DFT results

DFT-r2SCAN run on beta-Si3N4 (P63/m), C on Si's site next to C on Si's site, charge +1, Cs symmetry finished: average distance to 3 neighbouring N atoms from the defect C whose closest N is nearer = 1.395 angstrom, d(C–N) (4th shortest bond at the defect) = 1.457 angstrom, total spin moment m_spin = 1 μB